DFT results

Q: What does TASK give for a Ga vacancy with added 3 H near the interface of amorphous SiO2 on amorphous InGaZnO4 (2.6 Å into the amorphous InGaZnO4 from interface 1) (remark: one site in one model; a metastable level in HSE06; the glass itself may hold the carrier; the passivant doesn't stay bonded at the defect; includes a wider rearrangement of the stack; an unsure charge correction; the same calculation in HSE06 missed its lab check)?
A: The ε(+5/+4) − E_VBM, a-InGaZnO4 is 0.30 eV.

Q: What does TASK give for Ga substituting for Hf near the a-HfO2/a-InGaZnO4 interface (d = 1.7 Å from interface 2 into a-HfO2, local coordination 6 × O) (remark: one site in one model; a metastable level in HSE06; the same calculation in HSE06 missed its lab check)?
A: The ε(0/-1) − E_VBM, a-InGaZnO4 is 0.72 eV.

Task: estimate the DFT (r2SCAN) result for N substituting for O, with F added, near the a-Al2O3/a-InGaZnO4 interface (0.2 Å into the a-InGaZnO4 from interface 1) (remark: one site in one model; a metastable level in HSE06; the glass itself may hold the carrier; its depth differs with its charge; the same calculation in HSE06 missed its lab check).
Answer: ε(+1/0) − E_VBM, a-InGaZnO4 1.12 eV and ε(0/-1) − E_VBM, a-InGaZnO4 1.19 eV